{"formula": "Cu2YLa2", "sg": "P4/mbm", "xc": "r²SCAN", "imaginary dielectric function ε_2 (interband only) at 3 eV": 7.9, "imaginary dielectric function ε_2 (interband only) at 5 eV": 5.4}
{"formula": "WMgB4", "sg": "Immm", "xc": "r²SCAN", "Drude plasma frequency [eV]": 4.42, "square root of the mean-square Fermi velocity [×10⁵ m/s]": 6.00, "ρλ [×10⁻¹⁶ Ω m²]": 16.6, "minimum plasma frequency [eV]": 3.13, "maximum plasma frequency [eV]": 4.98, "electrical resistivity times electron mean free path (ρ·λ) for transport along the best axis [×10⁻¹⁶ Ω m²]": 13.3}